* 2H-AlN, S_{N}-C_{N}, charge +1, Cs symmetry: PBEsol at r2SCAN's lattice average distance between the defect C atom and 3 neighboring Al atoms 1.929 Å
* aqueous Si-Si bond oxidation reaction Si(OH)3-SiH2F + H2O2 (cluster model of silicon), 3 further explicit waters, etchant at 1 mol/L, multistep oxidation: ωB97M-V/SMD//B3LYP-D4 (remark: this method missed its lab check; the change with temperature is unreliable) Gibbs free energy of activation ΔG‡ at 80 °C for the greatest climb from the reactants or any previously reached minimum 75.9 kJ/mol, decadic logarithm of the Eyring–Polanyi rate per bond in s⁻¹ at 80 °C with etchant at 1 mol dm⁻³ 1.6